DFT results

Formula  Symmetry  System  Theory  Remark  Result
BaSiO$_3$  P2$_1$2$_1$2$_1$  selenium in an interstitial position ($\mathrm{Se_{i}}$)  r2SCAN  -  E$_b$ of one added Se atom -2.43 eV; effective volume of one added selenium atom 42.5 Å3; total magnetic moment of the cell with one extra Se atom relative to the pristine cell 0.00 μB
AlGa$_3$N$_4$  P$\bar{4}$m2  -  r2SCAN  -  K$_0$ 200 GPa
Be$_{16}$Zn$_{15}$CaTe$_{32}$  I$\bar{4}$m2  -  HSEsol  -  calculated energy band gap 2.50 eV
V$_2$TaC  Cmcm  -  r2SCAN+rVV10  -  density 10.45 g/cc; decomposition energy (negative if stable) 41 meV per atom; atomisation energy per atom 6.91 eV/atom; density of states at the Fermi energy 0.36 per eV per atom
Ca2ScSbO6  P21/c  -  r2SCAN+rVV10  -  density 4.72 g/cc; decomposition energy (negative if stable) -58 meV per atom; atomisation energy per atom 5.89 eV/atom
SnRh$_2$Sb  Pmc2$_1$  (110) facet  the study of adsorption in the RPA (on RPBE's orbitals and structures)  -  E$_{top}$ − E$_{other}$ for CO (RPA, most favorable other site) -0.19 eV
B2 RhHf  -  -  r2SCAN+rVV10  -  net magnetization 0.00 μB per atom
Mo$_5$SnO$_8$  P2$_1$/c  -  r2SCAN+U  -  density 6.57 g/cc; decomposition energy (negative if stable) 259 meV per atom
Sb$_{17}$S$_{27}$  P1  -  r2SCAN+rVV10  the magnetic order is undecided  net magnetization 0.02 μB per atom
La3Pd4Sb4  Immm  (103) surface  r2SCAN  -  workfunction 3.18 eV
In$_4$Sb$_2$S$_9$  P2$_1$/m  (100) facet  r2SCAN+rVV10  -  surface formation energy 0.43 J m-2
NbBa$_2$F$_8$  Cm  -  HSE06  -  calculated minimum vertical gap between the valence and conduction bands 2.31 eV; calculated band gap with SOC 2.29 eV